Simulation summary

## gaseous AlH2(NiPr2), name: (diisopropylamido)dihydridoaluminium
ωB97M-V//ωB97X-D3(BJ) results
remark: the ion is at best metastable
Al(3p) character of the attached electron's orbital at the anion's equilibrium geometry: 66 %
Al(3s) character of the attached electron's orbital at the anion's equilibrium geometry: 12 %
N(2p) character of the attached electron's orbital at the anion's equilibrium geometry: 8 %
H(1s) character of the attached electron's orbital at the anion's equilibrium geometry: 7 %
contribution from outside the free atoms' occupied shells to the extra electron's orbital in the optimised anion: 5 %
root-mean-square orbital radius r_rms of the excess electron (relaxed anion): 2.4 Å

## gaseous AlMe2(NH2), name: amidodimethylaluminium
ωB97M-V//ωB97X-D3(BJ) results
remark: more diffuse functions might bind the anion more; the ion is at best metastable
Al(3p) character of the attached electron's orbital at the anion's equilibrium geometry: 36 %
Al(3s) character of the attached electron's orbital at the anion's equilibrium geometry: 14 %
H(1s) character of the attached electron's orbital at the anion's equilibrium geometry: 7 %
N(2p) character of the attached electron's orbital at the anion's equilibrium geometry: 6 %
C(2s) character of the attached electron's orbital at the anion's equilibrium geometry: 4 %
contribution from outside the free atoms' occupied shells to the extra electron's orbital in the optimised anion: 31 %

## gaseous Al(nBu)Cl2, name: butyldichloroaluminium
ωB97M-V//ωB97X-D3(BJ) results
Al(3p) character of the attached electron's orbital at the anion's equilibrium geometry: 44 %
Al(3s) character of the attached electron's orbital at the anion's equilibrium geometry: 26 %
Cl(3p) character of the attached electron's orbital at the anion's equilibrium geometry: 12 %
C(2p) character of the attached electron's orbital at the anion's equilibrium geometry: 6 %
contribution from outside the free atoms' occupied shells to the extra electron's orbital in the optimised anion: 7 %
root-mean-square orbital radius r_rms of the excess electron (relaxed anion): 2.1 Å

## gaseous AlCl2(OtBu), name: (tert-butoxo)dichloroaluminium
ωB97M-V//ωB97X-D3(BJ) results
Al(3p) character of the attached electron's orbital at the anion's equilibrium geometry: 35 %
Al(3s) character of the attached electron's orbital at the anion's equilibrium geometry: 35 %
Cl(3p) character of the attached electron's orbital at the anion's equilibrium geometry: 16 %
contribution from outside the free atoms' occupied shells to the extra electron's orbital in the optimised anion: 7 %
root-mean-square orbital radius r_rms of the excess electron (relaxed anion): 2.0 Å

## gaseous AlMeF2, name: difluoro(methyl)aluminium
ωB97M-V//ωB97X-D3(BJ) results
Al(3p) character of the attached electron's orbital at the anion's equilibrium geometry: 36 %
Al(3s) character of the attached electron's orbital at the anion's equilibrium geometry: 30 %
F(2p) character of the attached electron's orbital at the anion's equilibrium geometry: 6 %
C(2p) character of the attached electron's orbital at the anion's equilibrium geometry: 5 %
contribution from outside the free atoms' occupied shells to the extra electron's orbital in the optimised anion: 17 %
root-mean-square orbital radius r_rms of the excess electron (relaxed anion): 2.2 Å

## gaseous AlH(nBu), name: butylhydridoaluminium
ωB97M-V//ωB97X-D3(BJ) results
Al(3p) character of the attached electron's orbital at the anion's equilibrium geometry: 52 %
Al(3s) character of the attached electron's orbital at the anion's equilibrium geometry: 28 %
H(1s) character of the attached electron's orbital at the anion's equilibrium geometry: 8 %
C(2p) character of the attached electron's orbital at the anion's equilibrium geometry: 7 %
root-mean-square orbital radius r_rms of the excess electron (relaxed anion): 2.1 Å

## gaseous AlH2(NMe3), name: dihydrido(trimethylamine)aluminium
ωB97M-V//ωB97X-D3(BJ) results
Al(3p) character of the attached electron's orbital at the anion's equilibrium geometry: 63 %
Al(3s) character of the attached electron's orbital at the anion's equilibrium geometry: 25 %
H(1s) character of the attached electron's orbital at the anion's equilibrium geometry: 9 %
root-mean-square orbital radius r_rms of the excess electron (relaxed anion): 2.2 Å

## gaseous AlH2Ph, name: dihydrido(phenyl)aluminium
ωB97M-V//ωB97X-D3(BJ) results
Al(3p) character of the attached electron's orbital at the anion's equilibrium geometry: 72 %
Al(3s) character of the attached electron's orbital at the anion's equilibrium geometry: 10 %
C(2p) character of the attached electron's orbital at the anion's equilibrium geometry: 9 %
H(1s) character of the attached electron's orbital at the anion's equilibrium geometry: 4 %
contribution from outside the free atoms' occupied shells to the extra electron's orbital in the optimised anion: 4 %
root-mean-square orbital radius r_rms of the excess electron (relaxed anion): 2.4 Å

## gaseous AlMe2(NEt2), name: (diethylamido)dimethylaluminium
ωB97M-V//ωB97X-D3(BJ) results
remark: the ion is at best metastable
Al(3p) character of the attached electron's orbital at the anion's equilibrium geometry: 46 %
Al(3s) character of the attached electron's orbital at the anion's equilibrium geometry: 14 %
H(1s) character of the attached electron's orbital at the anion's equilibrium geometry: 7 %
N(2p) character of the attached electron's orbital at the anion's equilibrium geometry: 5 %
C(2p) character of the attached electron's orbital at the anion's equilibrium geometry: 4 %
C(2s) character of the attached electron's orbital at the anion's equilibrium geometry: 4 %

## gaseous Al(CF3)3, name: tris(trifluoromethyl)aluminium
ωB97M-V//ωB97X-D3(BJ) results
Al(3p) character of the attached electron's orbital at the anion's equilibrium geometry: 54 %
Al(3s) character of the attached electron's orbital at the anion's equilibrium geometry: 24 %
F(2p) character of the attached electron's orbital at the anion's equilibrium geometry: 5 %
C(2p) character of the attached electron's orbital at the anion's equilibrium geometry: 5 %
contribution from outside the free atoms' occupied shells to the extra electron's orbital in the optimised anion: 8 %
root-mean-square orbital radius r_rms of the excess electron (relaxed anion): 1.8 Å

## gaseous AlH2(NCO), name: dihydrido(isocyanato)aluminium
ωB97M-V//ωB97X-D3(BJ) results
Al(3p) character of the attached electron's orbital at the anion's equilibrium geometry: 68 %
Al(3s) character of the attached electron's orbital at the anion's equilibrium geometry: 15 %
H(1s) character of the attached electron's orbital at the anion's equilibrium geometry: 7 %
contribution from outside the free atoms' occupied shells to the extra electron's orbital in the optimised anion: 5 %
root-mean-square orbital radius r_rms of the excess electron (relaxed anion): 2.2 Å

## gaseous Al(vinyl), name: vinylaluminium
ωB97M-V//ωB97X-D3(BJ) results
remark: more diffuse functions might bind the anion more; the ion is at best metastable
Al(3p) character of the attached electron's orbital at the anion's equilibrium geometry: 83 %
C(2p) character of the attached electron's orbital at the anion's equilibrium geometry: 16 %
root-mean-square orbital radius r_rms of the excess electron (relaxed anion): 2.9 Å